Simulation summary

MnFe2Pt [I4/mmm] | GGA-PBEsol (remark: not the ground state) | calculated band gap Eg 0.0 eV
Sc6CN2 [C2/m], (1 0 0) surface, 13.7 Å slab | DFT-LDA | calculated band gap Eg 0.0 eV